| formula | symmetry | system | method | remark | result |
|---|---|---|---|---|---|
| GeSb2Se4 | - | sheet | r2SCAN meta-GGA | - | computed smallest direct gap 0.511 eV |
| tetragonal SrCd2PAs | P4mm | - | HSE03 | - | computed band gap 1.25 eV |
| tetragonal lithium indium oxide (LiInO2) | P4/mmm | under an applied pressure of 15 GPa | rev-vdW-DF2 | - | lowest optical phonon at the zone centre (negative if imaginary) -391.4 cm⁻¹ |
| tetragonal P4As | I4/mmm | - | PBE+rVV10L | - | density of states within about 0.2 eV of the Fermi level 0.369 states/eV per atom |
| orthorhombic IrMoO5 | Amm2 | +1.2% biaxial strain parallel to (001) | r2SCAN meta-GGA | - | volume 13.3 Å³ per atom |
| tin disulfide (SnS2) | - | 2D sheet | DFT-LDA | without LO-TO splitting | highest zone-center phonon frequency 361 cm⁻¹ |
| monoclinic hafnium oxide | - | under an applied pressure of 7.5 GPa | GLLB-SC | - | hole mass (harmonic mean over directions) 1.595 m_e |
| Pb5S3Te2 | R-3m | -0.8% biaxial strain in the (0001) plane | DFT (PBEsol) | doubtful: the gap is so narrow that the bands may be inverted | hole mass (harmonic mean over directions) 0.103 m_e |